Computed values

Calculations on Y2Fe15Al2 (R-3m) with r2SCAN yield a theoretical density of 6.67 g/cm3, a formation energy ΔE_cp relative to the most competing phases of 60 meV per atom, an E_coh of 4.54 eV atom⁻¹ and a DOS(E_F) of 0.61 per eV per atom.